At the r2SCAN level, the (01-1) F₆RhSr surface [No. 2] (top layer F, then F and F, from the bulk band edges) shows an electron affinity of 7.4 eV.
According to HSE06, the (110) BaPdS₂ surface [No. 63] (top layer Ba, then S, from the bulk band edges) has an electron affinity of 2.9 eV.
According to r2SCAN, the (112) surface of Sr2CuWO6 [I4/m] (ending in half a plane of O over O, from the bulk band edges) has an electron affinity of 4.6 eV.
At the r2SCAN level, the (010) O₈ScSe₂V surface [No. 14] (top layer O, then Sc, from the bulk band edges) shows an electron affinity of 4.2 eV.
According to r2SCAN+rVV10, the (010) surface of C18H28Cl4N4O10S2Zn [P-1] (ending in 2 H (out of 3 H) over H (out of 3 H) and H, from the bulk band edges) has an electron affinity of 2.4 eV.
According to HSE06, the (011) AgMnS₄Sn surface [No. 74] (top layer Ag, then 3 S, from the bulk band edges) has an electron affinity of 6.0 eV.
According to r2SCAN, the (001) surface of Zn2SnGeP4 [I-4] (ending in half a plane of P over ZnSn, from the bulk band edges) has an electron affinity of 4.0 eV.
According to HSE06, the (110) CaF₈Sb₂ surface [No. 12] (top layer F, then F and Sb, from the bulk band edges) has an electron affinity of 1.9 eV.
At the r2SCAN+rVV10 level, the (100) GeP₃Rb₅ surface [No. 62] (top layer Rb, then Rb, from the bulk band edges) (remark: The ionisation energy lies outside the usual range, so it may be wrong) shows an electron affinity of 0.6 eV.
According to r2SCAN+rVV10, the (1-10) C₁₈H₁₂F₄MnN₂O₆ surface [No. 2] (top layer H (out of CH), then N, C (out of CF), H, C, C, H, C (out of CO₂), C, a half layer of H and 2 H, from the bulk band edges) has an electron affinity of 3.8 eV.
According to HSE06, the (110) O₄SbTa surface [No. 52] (top layer O, then O, O, Ta and O, from the bulk band edges) has an electron affinity of 3.3 eV.
At the HSE06 level, the (11-1) AgAsO₅Zr surface [No. 15] (top layer Ag, then O, from the bulk band edges) shows an electron affinity of 4.1 eV.